First-principles data

r²SCAN predicts that DySnGe (Cmcm) has a reflectance dip wavelength of 460 nm and a reflectance at the dip minimum of 47 %.
r²SCAN+rVV10 shifted to the HSE06 gap predicts that rhombohedral RbBaCl3 (R3c, No. 161) has a lowest photon energy with direct absorption coefficient α_dir ≥ 1 μm⁻¹ of 6.55 eV, a calculated optical absorption onset relative to Eg of 0.04 eV, a lowest photon energy with direct absorption coefficient α_dir ≥ 10 μm⁻¹ of 7.30 eV, an α at 589 nm (direct transitions only) of 0.00 per μm and a maximum theoretical PV efficiency for a 0.5-micrometer-thick absorber (direct absorption only) of 0.0 %.
HSE predicts that Ba2CoN2 (C2/m) has a calculated minimum direct energy gap of 1.28 eV.
r²SCAN shifted to the HSE06 gap predicts that Cr4SnS8 (F-43m) has a n∞ of 3.04, an ion-clamped dielectric constant of 9.22, an index of refraction at 589 nm of 3.08, a lowest photon energy with direct absorption coefficient α_dir ≥ 1 μm⁻¹ of 1.02 eV, a calculated optical absorption onset relative to Eg of 0.12 eV and a lowest photon energy with direct absorption coefficient α_dir ≥ 10 μm⁻¹ of 1.86 eV.
r²SCAN predicts that orthorhombic Sr3Sn4 (Immm, No. 71) has an imaginary part of the interband dielectric function at 3 eV of 13 and an imaginary part of the interband dielectric function at 5 eV of 5.3.
r²SCAN predicts that monoclinic K3PO3Se (P2_1/m, No. 11) has an electron effective mass at 12° from [10−1] of 0.35 mₑ, an effective mass of electrons along the crystallographic b axis of 0.46 mₑ and an electron effective mass at 5° from [101] of 0.50 mₑ.
r²SCAN predicts that orthorhombic Zr3PdPt2ZnIn2 (Amm2, No. 38) has an absorption cross section per unit volume of a small sphere in water from 400 to 700 nm of 13 μm²/μm³ and an absorption cross section per unit volume of a small sphere in water from 700 to 1350 nm of 4.1 μm²/μm³.
r²SCAN predicts that monoclinic Sr2Cu(AsO4)2 (C2/m, No. 12) has a pressure derivative of the band gap of 3.2 meV/GPa, a calculated volume deformation potential of the band gap aV of -0.20 eV, a calculated direct band gap deformation potential ∂Eg,dir/∂ln V of -0.49 eV, a d ln M/d ln V of 0.07 and an inverse volume compressibility of 61.0 GPa.
r²SCAN gives orthorhombic MgZr3N (Cmcm, No. 63) a shear modulus of 66.0 GPa, an E of 164 GPa, a transverse contraction ratio of 0.24, a mass density of 5.55 g/cm^3, an inverse volume compressibility of 103 GPa and a universal anisotropy of 0.33.
r²SCAN predicts that orthorhombic La2ScTaO7 (Imma, No. 74) has a pressure derivative of the band gap of 7.0 meV/GPa, a calculated volume deformation potential of the band gap aV of -1.19 eV, a calculated direct band gap deformation potential ∂Eg,dir/∂ln V of -0.57 eV and an inverse volume compressibility of 171 GPa.
r²SCAN gives monoclinic Mg5Ni (C2/m, No. 12) a ħω_p of 5.37 eV, an rms band velocity at the Fermi level of 7.98 ×10⁵ m/s, a ρ0λ product of 14.4 ×10⁻¹⁶ Ω m², a ħω_p,min of 5.22 eV, an ωp,max of 5.64 eV and a ρ × λ (best axis) of 14.0 ×10⁻¹⁶ Ω m².
r²SCAN+U shifted to the HSE06 gap gives tetragonal MgMnSi4O10 (P4/ncc, No. 130) a n∞ of 1.59, an ion-clamped dielectric constant of 2.53, an index of refraction at 589 nm of 1.60, a long-wavelength birefringence of 0.002, a birefringence Δn at 589 nm of 0.002 and a νd of 70.
r²SCAN gives tetragonal Ce2PoO2 (I4/mmm, No. 139) a cohesive energy of 6.27 eV atom⁻¹, a mass density of 7.76 g/cm^3 and a SOC-corrected formation energy of -3.067 eV atom⁻¹.
r²SCAN gives cubic Ca3AlN (Pm-3m, No. 221) a bare Drude plasma energy of 3.73 eV, a lowest plasmon energy ħω_pl of 6.35 eV, a percentage of solar radiation absorbed by an opaque slab of 60 %, a daylight transmittance of a 10 nm film of 65 % and an average interband ε₂ between 800 and 2500 nm of 6.2.
r²SCAN gives double perovskite barium erbium niobate (remark: 4f levels left out) a convex hull distance ΔE_hull of 0.0 meV/atom and a mass density of 7.02 g/cm^3.
r²SCAN gives tetragonal Pd7BiSb2 (I4/mmm, No. 139) a calculated band gap Eg of 0.00 eV.
r²SCAN predicts that breyite (calcium metasilicate) (P-1, No. 2) has a B0 of 83 GPa. When CaSiO3 (perovskite, Pm-3m) is measured, the bulk modulus is 246 GPa (298 K, extrapolated to zero pressure (unquenchable phase), K0' fixed at 4, XRD compression).
r²SCAN gives orthorhombic lead hexafluorozirconate (Cmme, No. 67) an average Bader charge of Pb of 1.68 e, an average Bader charge of Zr of 2.90 e and an average Bader charge of F of -0.76 e.
r²SCAN predicts that triclinic Pr2RhNpO8 (P-1, No. 2) has a M_tot (excl. 4f) of 0.00 μB per formula unit.
r²SCAN predicts that hexagonal Hf6PdSn2 (P-62m, No. 189) has an avg. Bader vol. (Hf) of 18.2 Å³, an avg. Bader vol. (Pd) of 24.7 Å³ and an avg. Bader vol. (Sn) of 28.4 Å³.
r²SCAN gives orthorhombic La2Ni9Zn (Cmmm, No. 65) an E_f of -0.26 eV atom⁻¹.
r²SCAN gives tetragonal ScZr6In (P4/mmm, No. 123) a nearest-neighbour bond length d(Sc–Zr) of 3.18 Å, a nearest-neighbour bond length d(Zr–In) of 3.18 Å and a nearest-neighbour Zr–Zr distance of 3.18 Å.
r²SCAN+rVV10 gives orthorhombic RaMnS2 (Cmcm, No. 63) an electron effective mass along the a axis of 0.45 mₑ, an effective mass of electrons along the crystallographic b axis of 0.84 mₑ and an effective electron mass in the c direction of 1.4 mₑ.
r²SCAN+rVV10 predicts that monoclinic ordered Hf0.5Zr0.5Bi2 (P2/m, No. 10) has an absorption cross section per unit volume of a small sphere in water from 400 to 700 nm of 9.7 μm²/μm³ and an absorption cross section per unit volume of a small sphere in water from 700 to 1350 nm of 4.2 μm²/μm³.